DFT results

hexagonal Y2O3 (space group P-3m1, no. 164), +2.4% biaxial strain in the (0001) plane, other dimensions held; r²SCAN; frequency of the lowest Γ-point optical mode (negative values denote imaginary frequencies): 133.4 cm^-1; ε∞ (isotropic average): 4.106; directionally averaged long-wavelength refractive index: 2.026; ne − no: -0.037 [experiment: unstrained Y2O3 (Ia-3): electronic permittivity 3.7 (square of refractive index), refractive index 1.859 (at 4000 nm, 295 K)]
GaAlNAs (space group Pmn21, no. 31); HSE; formation energy from the elements: -0.37 eV atom⁻¹
HfSi2Ge3N8 (space group C2/m); WC (remark: doubtful: it includes the strain energy of another functional's geometry); formation energy from the elements: -0.54 eV atom⁻¹
BaMg2CdGa (space group I4mm, no. 107); PET-MAD-S 1.6 (machine-learned potential) (remark: without LO-TO splitting); highest optical phonon frequency at Γ: 209 cm^-1
ordered GaP0.75As0.25 (space group R-3m, no. 166); GGA-PBEsol; formation energy from the elements: -0.07 eV atom⁻¹
AlTaO4 (space group I41md, no. 109); r²SCAN; crystal density: 7.301 g cm⁻³; average distance from each atom to its closest neighbor: 1.904 Å; lattice parameter a: 6.468 Å; c-axis lattice parameter: 5.914 Å; average Al-site bond length (6 nearest neighbors): 1.928 Å [experiment: AlTaO4 (alumotantite, Pbcn): density 7.47 g/cm³]
LiF; GGA-PBEsol; lattice parameter a: 4.003 Å; crystal density: 2.686 g cm⁻³; average distance from each atom to its closest neighbor: 2.002 Å; average nearest-neighbor distance around F (CN = 6): 2.002 Å [experiment: a = 4.02 Å, density 2.64 g/cm³ (NaCl type)]
K2HgTe (space group Fm-3m, no. 225); LMBJ; hole effective mass (harmonic mean over directions): 0.673 m0
PVO4 (space group I41/amd, no. 141); r²SCAN; net magnetization: 0.33 μB/atom
RbHS (space group Cmcm, no. 63), at 3 GPa, started as Ama2; r²SCAN (remark: without LO-TO splitting); highest optical phonon frequency at Γ: 2664 cm^-1
Cs2BaH4 (space group I4/mmm); GGA-PBEsol; formation energy from the elements: -0.27 eV atom⁻¹
LaCeIr2Ga6 (space group Amm2), +2% biaxial strain in the (001) plane, other dimensions held; HISS; density of states within about 0.2 eV of the Fermi energy: 0.524 states/eV per atom; strain energy Es: 8.847 meV atom⁻¹; direction-averaged in-plane stress σip (positive for tension): 3.486 GPa
HfTiNi2Si8 (space group P2/m); r2SCAN+rVV10; V/N: 14.9 Å³/atom
Sc2S3 (space group C2/m, no. 12), -2.25% uniaxial strain along [010]; GGA-PBEsol; strain energy Es: 3.845 meV atom⁻¹; uniaxial tensile stress (negative in compression): -2.690 GPa
Pb3SnSe3Te (space group R3m, no. 160), -1% biaxial strain in the (0001) plane; r²SCAN; lattice parameter a: 4.358 Å; c-axis lattice parameter: 43.87 Å; crystal density: 7.626 g cm⁻³; average distance from each atom to its closest neighbor: 3.029 Å; shortest bond length from Pb to its first coordination sphere: 3.006 Å; maximum first-shell bond length around lead: 3.311 Å
BeZnGeTe4 (space group I-4); GGA-PBEsol; compression modulus: 39 GPa
MgInBr2Cl (space group P4/mmm, no. 123), +2% uniaxial strain along [110]; SevenNet-0 (machine-learned potential); strain energy Es: 0.982 meV atom⁻¹; uniaxial tensile stress (negative in compression): 0.550 GPa
SrAgI3Br3 (space group P1, no. 1); HSE; formation energy from the elements: -0.92 eV atom⁻¹
PbLaO2Br (space group I4mm, no. 107); r²SCAN; formation energy from the elements: -2.57 eV atom⁻¹
ottemannite (Sn2S3) (space group Pnma), +0.5% uniaxial strain along [010]; PBEsol0; frequency of the lowest Γ-point optical mode (negative values denote imaginary frequencies): 31.12 cm^-1
Li2TiF6 (space group P-31m, no. 162); M05-2X; theoretical electronic band gap: 11.03 eV
NiAu2Zn (space group P4/mmm); WC; density of states within about 0.2 eV of the Fermi energy: 0.377 states/eV per atom; avg. Fermi velocity vF: 5.024 10⁵ m/s
ZrTaNb2Ge2 (space group P4mm, no. 99); PET-OMAD-S (machine-learned potential); V/N: 17.4 Å³/atom
Al3As2Sb (space group P3m1, no. 156); r²SCAN; hole effective mass (harmonic mean over directions): 0.256 m0
ordered Cd0.5Hg0.5S (space group P-4m2, no. 115); AM05; theoretical electronic band gap: 0.41 eV
Li3PTeSe3 (space group Cm, no. 8), +1.5% biaxial strain in the (100) plane; r²SCAN; frequency of the lowest Γ-point optical mode (negative values denote imaginary frequencies): 47.24 cm^-1; ε∞ (isotropic average): 5.095; directionally averaged long-wavelength refractive index: 2.257
ordered Sn0.5Si2Ge1.5C (space group Imm2, no. 44); HISS; theoretical electronic band gap: 0.00 eV
ordered Mg0.25Cd0.75F2 (space group Immm, no. 71); optB86b-vdW (remark: doubtful: it includes the strain energy of another functional's geometry); formation energy from the elements: -2.60 eV atom⁻¹
MnCo2Al3 (space group Cmmm, no. 65); MS1 (remark: not the ground state); net magnetization: 0.00 μB/atom
Li2Tl2STe3 (space group C2); GGA-PBEsol; electron effective mass: 0.14 m0
Al5BN6 (space group P31m, no. 157), +3% uniaxial strain along [0001]; DD-RSH-CAM; theoretical lowest direct bandgap: 6.571 eV
NbIO4F2 (space group P1, no. 1); rVV10 (remark: doubtful: the cell and its end members may not have kept one structure); mixing energy relative to IO2F and NbO2F in the Cc structure: -4.509 meV atom⁻¹